Calculated properties

Formula	Space group	Functional	Remark	Bulk modulus [GPa]
InNaGeF6	P312	GGA-PBEsol	-	25
Mg2Ge2PAs3	C2	GGA-PBEsol	-	59
WZr2N3	Immm	MACE-MPA-0 (machine-learned potential)	-	273
In5MgO8	F-43m	GGA-PBEsol	-	140
Cd2Si2PAs3	C2	GGA-PBEsol	-	71
VZr2C2N	I4/mmm	GGA-PBEsol	-	247
ZrNb2Pt	P42/mmc	PET-OMat-S (machine-learned potential)	-	169
Al4PtCuIr2	C222	GGA-PBEsol	-	202
Ge3PbC4	Pm	PET-OMAD-S (machine-learned potential)	doubtful: the cell is unstable against strain in DFT	73
TiNbV4	F-43m	MACE-MPA-0 (machine-learned potential)	-	152
K2TeI4	I4/mmm	GGA-PBEsol	-	10
TiAu2Li2S4	I-42m	GGA-PBEsol	-	38
Al3AgTi2	Cmmm	PET-OMat-S (machine-learned potential)	-	104
Sr3Ca3SnS8	R-3m	PET-OMAD-S (machine-learned potential)	-	49
CaNaAsO4	I-4	GGA-PBEsol	-	38
In3PAsSb	P3m1	PET-OMAD-S (machine-learned potential)	-	52
Mg2Ca2AsSe2Cl	Imm2	GGA-PBEsol	-	48
HgBeS2	P-4m2	vdW-DF3-opt2	-	73
RuMoTi2	Fm-3m	LDA	-	223
SrSWO6	P3	HSE	-	48
GaAlAsN	P3m1	PET-OMAD-S (machine-learned potential)	-	93
AlIn3As2Sb2	P3m1	PET-OMat-S (machine-learned potential)	-	43
LiBaZnF6	P312	GGA-PBEsol	-	51
Sc2GeSe4	C2/m	PET-MAD-S 1.6 (machine-learned potential)	-	51